bare IrO2(110), recoil ejection of O from the surface, kick along the outward normal to the O atom, which has 2 O-Ir bonds to the surface and is outermost, 1.20 nm² cell at 0 K by r2SCAN molecular dynamics (remark: not checked against measurements; r2SCAN probably overstates the slab's magnetism) → estimated outward kinetic energy Ek retained by the oxygen atom after ejection by a recoil of 5.914 eV 0.16 eV, estimated outward kinetic energy Ek retained by the oxygen atom after ejection by a recoil of 8.132 eV 2.44 eV